| Formula | System | Method | Remark | Donor ionization energy (1+/0) [eV] | Transition level ε(0/1-) measured down from the CBM [eV] | Transition level ε(1+/0) measured from the VBM [eV] | Acceptor ionization energy (0/1-) [eV] |
|---|---|---|---|---|---|---|---|
| substitutional nitrogen impurity (N_O) in amorphous InGaZnO4 | where the host O atom was bonded to Ga at 1.88 and 1.96 Å, to Zn at 2.08 Å and to In at 2.28 Å | HISS | a learned potential made the glass; not checked against measurements, and a related check on crystals missed; a single hole may be bound too weakly; one site in one model | 0.73 | 1.50 | 2.83 | 2.06 |